Calculated properties

Q: What does DFT-HSE06 give for Si on Hf's site next to a vacancy of O in HfO2 in Pca21 (charge -3, spin 1/2, on the O site with 3 Hf at a mean 2.10 Å, about C1 symmetry, nucleus: O with 3 Hf at 2.04 to 2.10 Å, 2.89 Å from the atom with the most spin) (remark: the electron may be partly the host's own)?
A: The principal component of A(¹⁷O) with the smallest absolute value is -3.03 MHz, the intermediate-magnitude principal value of the ¹⁷O hyperfine tensor is -3.37 MHz, the principal component of A(¹⁷O) with the largest absolute value is -14.8 MHz and the A$_{iso}$^core(¹⁷O) is 2.49 MHz.